Calculated properties

With r2SCAN, we obtain for BaF6Sn (#225) (-1.6% (111) biaxial strain) a calculated minimum direct band gap of 6.766 eV.